Computed values

Calculations on MoFeSb (space group F4̄3m) with DFT-r2SCAN yield a Mo 4d PDOS at EF (states/eV/Mo atom) of 1.16, a Fe 3d PDOS at EF (states/eV/Fe atom) of 0.97, a Sb 5s PDOS at EF (states/eV/Sb atom) of 0.013 and a Sb 5p PDOS at EF (states/eV/Sb atom) of 0.12. With DFT-r2SCAN, we obtain for YBiO₂F₂ (space group P4̄m2) a convex hull distance ΔE_hull of 100 meV per atom, a cohesive energy Ec of 5.30 eV/atom, a crystallographic density Dx of 7.25 g/cm3 and a SOC-corrected formation energy of -2.902 eV/atom. Calculations on MgPd2Si2 (space group Fmmm) with DFT-r2SCAN yield a stiffness coefficient c44 of 14.7 GPa, a stiffness coefficient c55 of 18.0 GPa and a stiffness coefficient c66 of 30.1 GPa. Calculations on Ni₂TiGe (space group Fm3̄m) with DFT-r2SCAN yield a Ni 3d orbital occupancy per atom of 8.9, a DOS-weighted average of E − EF over occupied Ni 3d states of -2.35 eV, a Ti 3d orbital occupancy per atom of 3.0, a DOS-weighted average of E − EF over occupied Ti 3d states of -2.75 eV, a Ge 4s orbital occupancy per atom of 1.4 and a DOS-weighted average of E − EF over occupied Ge 4s states of -10.24 eV. Calculations on Mg₃Pd₂Zn₄ (space group C2/m) with DFT-r2SCAN yield a mean atomic volume of 16 Å³ per atom. With DFT-r2SCAN, we obtain for SrAg₆Sn₆ (space group Immm) an Ag 4d orbital occupancy per atom of 9.8, a DOS-weighted average of E − EF over occupied Ag 4d states of -5.31 eV, a Sn 5s orbital occupancy per atom of 1.7, a DOS-weighted average of E − EF over occupied Sn 5s states of -7.19 eV, a Sn 5p orbital occupancy per atom of 2.9 and a DOS-weighted average of E − EF over occupied Sn 5p states of -3.13 eV. With r2SCAN+rVV10, we obtain for C₁₄S₄F₈ (space group P2₁/c) a CBM effective mass of 3.70 m_0. With DFT-r2SCAN, we obtain for TaRu₃ (space group Pnma) a ⟨V_Bader⟩(Ta) of 12.8 Å³ and a ⟨V_Bader⟩(Ru) of 15.2 Å³.